compound	symmetry	case	theory	remark	result
β-SiC	-	interstitial Pt (Pt<sub>i</sub>), [defect] = 1×10²⁰ cm⁻³, q = +2, ignoring scattering from mobile carriers	PBEsol (partly with r2SCAN force constants) + T-matrix and Boltzmann transport	the same calculation in r2SCAN missed its lab check on dopants that give free carriers; the defect's scattering is probably a little low; may not be converged in the phonon mesh; from a small supercell, whose images affect the defect strongly	κ<sub>L</sub> (300 K, boundary MFP 20 nm) 26.1 W/(m·K); κ<sub>L</sub> (300 K, boundary MFP 100 nm) 50.4 W/(m·K); κ<sub>L</sub> (300 K, boundary MFP 1000 nm) 71.4 W/(m·K)
rhombohedral ZnInGaO<sub>4</sub>	R3m, #160	B on the O site (BO), site: O, ordered, coordinated by 3 Ga + 1 Zn, charge +3, B relaxed off the lattice site, akin to an interstitial adjacent to a vacancy, no free-carrier scattering, averaged over directions	r2SCAN + T-matrix and Boltzmann transport	this method missed its lab check on dopants that give free carriers; the defect's scattering is probably a little low; the real, disordered material conducts heat much less well; its structure depends on the supercell's size	lattice thermal conductivity at room temperature for a defect concentration of 1 × 10¹⁷ cm⁻³ 24.0 W/(m·K); k<sub>L</sub> (300 K, defect conc. 1e18 cm⁻³) 23.7 W/(m·K); lattice thermal conductivity κ<sub>l</sub> (300 K, 1e19 defects/cm³) 21.5 W/(m·K); k<sub>ph</sub> (300 K, defect conc. 1e20 cm⁻³) 13.9 W/(m·K); k<sub>L</sub> (300 K, defect conc. 1e21 cm⁻³) 6.28 W/(m·K)